DFT results

With HSE12s, we obtain for the (010) surface of PdAu2Sn4 in C2/m (6.3 Å film) (remark: doubtful: it includes the strain energy of another functional's geometry) a surface formation energy of 0.8 J/m².

With GGA-PBEsol, we obtain for the neutral Te_Ga defect in orthorhombic In3GaTe4 in Cmmm, orthorhombic (32-atom host supercell, chemical potentials taken from the elemental phases) an E_f of 0.7 eV.

With PET-OMAD-S (machine-learned potential), we obtain for the neutral Rh_Ge defect (site 3 of 3) in tetragonal Sr2Rh3PdGe4 in P-4m2, tetragonal (30-atom host supercell, chemical potentials taken from the elemental phases) an E_f of 2.1 eV.

With r²SCAN+SOC, we obtain for the (110) surface of YB6 in Pm-3m (5.8 Å film) a computed E_g of 0.0 eV.

With GGA-PBEsol, we obtain for hexagonal AuInBi(11-20) in P63mc, hexagonal (9.0 Å slab) (remark: doubtful) an electron work function of 3.9 eV.

With r²SCAN, we obtain for the neutral V_P defect (next to 2 Al and 2 Ga) in rhombohedral Ga3Al4P7 in R3, rhombohedral (28-atom host supercell, chemical potentials taken from the elemental phases) an E_f of 4.3 eV.

With optB88-vdW, we obtain for the Sb_Se defect (site 2 of 6) in trigonal HfZr3Se6Te2 in P3m1, trigonal (site fraction 1/24) an electronic density of states near the Fermi level (within about 0.4 eV) of 0.221 states/eV per atom.

With vdW-DF-C09, we obtain for orthorhombic Rb2PdF3Br(110) in Amm2, orthorhombic (5.4 Å slab) (remark: doubtful: the cells may differ in a second way, such as a distortion that only some of them made, so their differences needn't come from the stated change) an ionisation energy of 4.7 eV.

Calculations on tetragonal CaMgGa2Al in I-4m2, tetragonal with r²SCAN+rVV10 yield an electronic density of states near the Fermi level (within about 0.2 eV) of 0.217 states/eV per atom.

With TASK, we obtain for a (100)-oriented film of WMo (≈8-Å-thick layer) an electronic density of states near the Fermi level (within about 0.2 eV) of 0.911 states/eV per atom.

With r²SCAN, we obtain for the (100) surface of NiAg2Cu4 in I4mm (5.5 Å film) (remark: doubtful: the cells may differ in a second way, such as a distortion that only some of them made, so their differences needn't come from the stated change) an electron work function of 4.4 eV.

Calculations on a neutral Ru-on-Ta antisite (next to 6 Ru and 8 Ta) in Ta2Ru in Cmcm (36-atom cell, Ru-rich) with MACE-MPA-0 (machine-learned potential) yield an E_f of 0.6 eV.

Calculations on a neutral Al interstitial in Y2NiAl8 in P4/mmm (33-atom cell, from the pure elements) with r²SCAN+rVV10 (remark: doubtful: it includes the strain energy of another functional's geometry) yield an E_f of 1.4 eV.

Calculations on the Pb_In defect in orthorhombic MgInVO4 in Imma, orthorhombic (site fraction 1/4) with OFR2 (remark: doubtful: it includes the strain energy of another functional's geometry) yield a ΔE_sub of 2.0 eV.

Calculations on the neutral Pt_Mg defect (site 1 of 2) in tetragonal Mg4Pt5Al in P4/mmm, tetragonal (simulation box of 40 atoms) with HSEsol yield an electronic density of states near the Fermi level (within about 0.4 eV) of 0.238 states/eV per atom.

With HSE, we obtain for hexagonal Cu5Si(10-10) in P-62m, hexagonal (7.6 Å slab) an electron work function of 4.3 eV.

Calculations on a neutral Si vacancy (site 6 of 7) in Ti3WGeSi7 in P2 (36-atom cell) with r²SCAN+SOC yield an electronic density of states near the Fermi level (within about 0.4 eV) of 0.366 states/eV per atom.

Calculations on tetragonal TiRhCu(110) in I4mm, tetragonal (4.4 Å slab) with r²SCAN yield an electronic density of states near the Fermi level (within about 0.2 eV) of 0.875 states/eV per atom.

With GGA-PBEsol, we obtain for tetragonal MoPt5Cu4(101) in P4/mmm, tetragonal (8.2 Å slab) an electronic density of states near the Fermi level (within about 0.2 eV) of 0.833 states/eV per atom.

With r²SCAN+D3(BJ), we obtain for the Be_Se defect (site 2 of 2) in ε-InSe (site fraction 1/16) a computed highest occupied to lowest unoccupied eigenvalue gap of 0.000 eV.

With r²SCAN, we obtain for Pt substituting for Au in NbAu2 in P6/mmm (3.12% Pt) (remark: doubtful: the cells may differ in a second way, such as a distortion that only some of them made, so their differences needn't come from the stated change) an electronic density of states near the Fermi level (within about 0.4 eV) of 0.338 states/eV per atom.

Calculations on the neutral V_O defect (next to 4 Ga) in tetragonal ZnGa5O8 in I-4m2, tetragonal (simulation box of 28 atoms) with HSE yield an electronic density of states near the Fermi level (within about 0.4 eV) of 0.010 states/eV per atom.

With r²SCAN+rVV10, we obtain for monoclinic Mn2SbVO6 in P21/c, monoclinic (remark: not the ground state) a highest spin moment of any atom of 4.356 μ_B.

Calculations on trigonal NbWSi3C5 in P3m1, trigonal with DFT-LDA yield an electronic density of states near the Fermi level (within about 0.4 eV) of 0.308 states/eV per atom.